{"formula": "trigonal NiCu2", "sg": "P-3m1, #164", "case": "[11-20] axis strained by +2.25%, remaining dimensions unchanged", "xc": "MEAM (force field)", "remark": "without LO-TO splitting", "maximum zone-center phonon frequency (no LO-TO splitting) [cm^-1]": 233}
{"formula": "tetragonal CdHg2SnTe4", "sg": "I-4, #82", "case": "at the lattice parameters of CdHg2ZnTe4", "xc": "MACE-MPA-0 (machine-learned potential)", "remark": "without LO-TO splitting", "maximum zone-center phonon frequency (no LO-TO splitting) [cm^-1]": 154}